Calculated properties

* Sr2TiNbB8 (Immm): RPA@r²SCAN ΔH_mix relative to SrNbB4 (P6/mmm) and SrTiB4 (P6/mmm) -1.593 meV per atom